CaInAlSe4 (I-4), -1% biaxial strain in the (100) plane / LDA / computed direct band gap: 2.313 eV
chalcopyrite silver gallium sulfide (I-42d), [100] axis strained uniaxially by +1% / HSEsol / computed direct band gap: 2.133 eV [expt.: unstrained AgGaS2 (chalcopyrite, I-42d): band gap 2.73 eV (300 K)]
bromosilane (Cmc21) / HSEsol / computed direct band gap: 6.011 eV / harmonic average of the effective mass of holes over crystal directions: 1.501 m₀
CdGaSbS (R3m) / WC (remark: doubtful: the gap is so narrow that the bands may be crossed or inverted) / computed direct band gap: 0.104 eV
C4H6N2Te2Ge (Pmmn) / CAM-B3LYP+SOC / computed direct band gap: 6.277 eV
helium (Im-3m), pressure: 2 GPa / r²SCAN / computed direct band gap: 20.71 eV
C9H9NO2 (P-1), ε_biax = +1.2% in the (001) plane / DD-RSH-CAM / computed direct band gap: 5.769 eV
C12H7NO3 (P-1), pressure: 2 GPa / LDA / computed direct band gap: 1.890 eV
Nb2Rh2TlSb (I-42d) / TPSSh / computed direct band gap: 0.895 eV
BeO (P42/mnm), +1% biaxial strain in the (001) plane, other dimensions held / GW (G0W0 from PBEsol) / computed direct band gap: 9.787 eV [expt.: unstrained BeO (wurtzite, P63mc): band gap 10.5 eV (approximate value)]
RbAsF4 (C2) / HSE06 / computed direct band gap: 6.305 eV
CuHg2AlTe4 (Pmn21) / LDA / computed direct band gap: 0.155 eV
In4Al2P3Sb2As (R3), ε_biax = -1.5% in the (10-10) plane / HSE06 / computed direct band gap: 0.489 eV / strain energy: 4.809 meV/atom / average in-plane stress (tensile positive): -1.877 GPa
ZrPt2Se4Te2 (Cm) / r²SCAN+D3(BJ) (remark: doubtful: the gap is so narrow that the bands may be crossed or inverted) / computed direct band gap: 0.357 eV
Na2ZnSiSe4 (I-4) / MS2 / computed direct band gap: 2.895 eV
Cu4ScInAl2S4Se4 (C2), ε_biax = +1% in the (100) plane / LDA / computed direct band gap: 0.981 eV